According to r2SCAN meta-GGA, BaSr3Ca8 (Cm) has a nearest neighbours (Ca–Ca) of 3.89 Å, a nearest neighbours (Sr–Ca) of 3.96 Å and a nearest neighbours (Ba–Ca) of 4.02 Å. At the r2SCAN meta-GGA level, YSc3Pt2 (Pmc21) shows a shear modulus of 27.2 GPa, a Young's modulus of 74.3 GPa, a Poisson ratio of 0.37, a density of 7.92 g/cm³, a hydrostatic bulk modulus of 92.9 GPa and a universal anisotropy index of 0.27. According to r2SCAN meta-GGA, BaSiB2Se6 (P1) has a bulk modulus of 41 GPa. At the r2SCAN with spin–orbit coupling level, K3LaBi2O6 (P-3m1) shows a valence spin splitting of 0.00 meV, a valence spin splitting coefficient α of 0.00 eV Å, a conduction spin splitting of 0.00 meV and a conduction spin splitting coefficient α of 0.00 eV Å. At the r2SCAN meta-GGA level, Ce2Ni3Si5 (Ibam) shows a net moment of 0.00 μB per atom. According to r2SCAN+rVV10, Tl2PbS3 (Immm) has a states at Fermi level with spin-orbit coupling of 0.39 per eV per atom. At the r2SCAN+U+rVV10 level, K4MnRu4(CO3)8·8H2O (P-1) shows a bulk modulus of 32 GPa. According to r2SCAN with spin–orbit coupling, GaP2O6F (C2/c) has a valence spin splitting of 0.00 meV, a valence spin splitting coefficient α of 0.00 eV Å, a conduction spin splitting of 0.00 meV and a conduction spin splitting coefficient α of 0.00 eV Å.